Simulation summary

rVV10 run on orthorhombic CoZrMg(1 1 0) (space group Cmcm), 12.4 Å film finished: work function = 3.13 eV
DFT-PBEsol run on MnCo4Ga5 (space group P4/mmm), (110) surface, 4.0 Å film finished: work function = 4.68 eV
HSE03 run on orthorhombic Pt5Co(0 1 0) (space group Cmmm), 11.6 Å film finished: work function = 5.43 eV
GAM run on tetragonal CoSc4(1 0 1) (space group I4/m), 5.9 Å film finished: work function = 3.28 eV
DFT-HSE06 run on tetragonal CuPt3(1 1 0) (space group P4/mmm), 9.7 Å film finished: work function = 5.51 eV
N12 run on Ta8Co (space group I4/mmm), (110) surface, 20.3 Å film finished: work function = 4.53 eV
DFT-PBEsol run on TiCo2Ge (space group Fm-3m), (110) surface, 8.2 Å film finished: work function = 4.34 eV
OFR2 run on orthorhombic NiCa2(0 1 0) (space group Pnma), 7.9 Å film finished: work function = 2.78 eV
N12 run on orthorhombic ZnCa3(1 0 0) (space group Pnma), 7.9 Å film finished: work function = 2.36 eV
DFT (LDA) run on tetragonal Au2IrMg3(1 1 0) (space group P4/mmm), 13.4 Å film finished: work function = 4.45 eV
DFT-HSE06 run on monoclinic AgMgF4(0 0 1) (space group P21/c), 5.4 Å film finished: work function = 7.35 eV
DFT-HSE06 run on Ta3Mo, (001) film, about 11 Å thick ({332} on the underlying cubic axes), with W for the outermost Ta finished: work function = 4.31 eV
mTASK run on Y5InTe4 (space group I4/m), (100) surface, 9.6 Å film finished: work function = 2.26 eV
DFT-r2SCAN run on orthorhombic CoTa(1 1 0) (space group Cmcm), 12.7 Å film finished: work function = 4.15 eV
DFT-PBEsol run on tetragonal Ni4Ru(1 1 0) (space group I4/m), 11.9 Å film finished: work function = 4.74 eV
r2SCAN+D3(BJ)-ATM run on monoclinic Ta2Te3 (space group C2/m), 2D form, 1 layer finished: work function = 4.74 eV
DFT-HSE06 run on MoPt2Si2Ge, (010) film, about 9 Å thick (on the ordered crystal's own axes), with V for the outermost Si finished: work function = 3.75 eV
BEEF-vdW run on monoclinic ordered MoP1.5As0.5(0 1 0) (space group Cm), 6.3 Å film finished: work function = 4.77 eV
DFT-PBEsol run on tetragonal AlAu(0 0 1) (space group P4/nmm), 5.3 Å film finished: work function = 4.58 eV
r2SCAN+rVV10 run on orthorhombic NiRu4(0 1 0) (space group Immm), 7.4 Å film finished: work function = 5.09 eV
r2SCAN+D3(BJ) run on CaLa2Cu2O6 (space group I4/mmm), (101) surface, 3.7 Å film finished: work function = 4.94 eV
DFT-PBEsol run on monoclinic Ta2ZrC3(0 1 0) (space group C2/c), 9.6 Å film finished: work function = 3.45 eV
DFT-PBEsol run on rhombohedral Pt6Ba2GeAs(11-20) (space group R-3m), 10.0 Å film finished: work function = 4.36 eV
DFT-HSE06 run on Au2AgZn (space group P4/mmm), (110) surface, 4.2 Å film (remark: doubtful) finished: work function = 4.46 eV
SOGGA run on orthorhombic SnTi5(1 0 0) (space group Cmmm), 4.0 Å film finished: work function = 3.80 eV
BEEF-vdW run on tetragonal Cu2PdSc2(1 0 1) (space group P4/mbm), 12.3 Å film finished: work function = 3.42 eV
DFT-PBEsol run on orthorhombic Sn4RhLa2(1 1 0) (space group Amm2), 6.5 Å film finished: work function = 3.73 eV
DFT-PBEsol run on monoclinic Al2Ga2Mn3(1 0 0) (space group C2/m), 12.1 Å film finished: work function = 4.37 eV
DFT-HSE06 run on hexagonal Ga2Cu3Sc(10-10) (space group P63/mmc), 7.2 Å film finished: work function = 4.26 eV
DFT-r2SCAN run on CrMoW, (100) slab, about 9 Å thick (on the ordered crystal's own axes) finished: work function = 4.06 eV
DFT-PBEsol run on monoclinic AlIn2(0 0 1) (space group C2/c), 6.7 Å film finished: work function = 4.10 eV
DFT-PBEsol run on Ni2PtCo2, (001) slab, about 8 Å thick ({110} on the underlying tetragonal axes), with Mn for the outermost Co finished: work function = 3.79 eV